First-principles data

tetragonal MnRh4In3 intermetallic (P4/mmm)
functional: r2SCAN meta-GGA
indium 5p occupation number per atom: 2.1
E_F-referenced center of mass of the occupied In 5p partial DOS: -3.98 eV

tetragonal BaSrMg2 intermetallic (P4/mmm)
functional: r2SCAN meta-GGA
barium 5p occupation number per atom: 6.0
E_F-referenced center of mass of the occupied Ba 5p partial DOS: -14.12 eV

monoclinic MgGeB2O6 (C2/c)
functional: r2SCAN meta-GGA
oxygen 2p occupation number per atom: 5.0
occupied O 2p band center relative to the valence band maximum: -3.53 eV

orthorhombic CdHgOSe (Pca21)
functional: r2SCAN meta-GGA
mercury 5d occupation number per atom: 9.9
E_F-referenced center of mass of the occupied Hg 5d partial DOS: -6.06 eV
cadmium 4d occupation number per atom: 9.9
E_F-referenced center of mass of the occupied Cd 4d partial DOS: -7.44 eV
oxygen 2p occupation number per atom: 5.3
E_F-referenced center of mass of the occupied O 2p partial DOS: -2.69 eV

monoclinic La6AuTe5 (lanthanum gold telluride) (C2/m)
functional: r2SCAN+rVV10
tellurium 5s occupation number per atom: 1.6
E_F-referenced center of mass of the occupied Te 5s partial DOS: -12.09 eV
tellurium 5p occupation number per atom: 4.4
E_F-referenced center of mass of the occupied Te 5p partial DOS: -3.81 eV

rhombohedral ScHf2Rh4Zn intermetallic (R-3m)
functional: r2SCAN meta-GGA
zinc 3d occupation number per atom: 10
E_F-referenced center of mass of the occupied Zn 3d partial DOS: -7.53 eV

hexagonal Ba3ZrRu2O9 (barium zirconium ruthenium oxide) (P63/mmc)
functional: r2SCAN meta-GGA
barium 5p occupation number per atom: 5.9
E_F-referenced center of mass of the occupied Ba 5p partial DOS: -12.34 eV
zirconium 4d occupation number per atom: 1.9
E_F-referenced center of mass of the occupied Zr 4d partial DOS: -4.58 eV
ruthenium 4d occupation number per atom: 5.9
E_F-referenced center of mass of the occupied Ru 4d partial DOS: -3.91 eV

Y6CoGa2 (P-62m)
functional: r2SCAN meta-GGA
gallium 4p occupation number per atom: 2.5
E_F-referenced center of mass of the occupied Ga 4p partial DOS: -1.47 eV

tetragonal Pb2InI5 (lead indium iodide) (I4/mcm)
functional: r2SCAN+rVV10
lead 6s occupation number per atom: 2.0
occupied Pb 6s band center relative to the valence band maximum: -7.19 eV
lead 6p occupation number per atom: 1.6
indium 5s occupation number per atom: 2.0
occupied In 5s band center relative to the valence band maximum: -2.48 eV
indium 5p occupation number per atom: 0.9

monoclinic K2Li2PaTe4 (potassium lithium protactinium telluride) (C2/m)
functional: r2SCAN+rVV10
potassium 3p occupation number per atom: 6.0
occupied K 3p band center relative to the valence band maximum: -14.57 eV
protactinium 6d occupation number per atom: 2.5
protactinium 5f occupation number per atom: 1.8
occupied Pa 5f band center relative to the valence band maximum: -0.70 eV
tellurium 5s occupation number per atom: 1.7

triclinic C12H20CuN10O6 (P-1)
functional: r2SCAN+rVV10
nitrogen 2p occupation number per atom: 3.3
occupied N 2p band center relative to the valence band maximum: -5.68 eV
hydrogen 1s occupation number per atom: 0.6
occupied H 1s band center relative to the valence band maximum: -5.95 eV

rhombohedral K8OI3Br3 (R-3m)
functional: r2SCAN+rVV10
bromine 4p occupation number per atom: 5.8
occupied Br 4p band center relative to the valence band maximum: -3.00 eV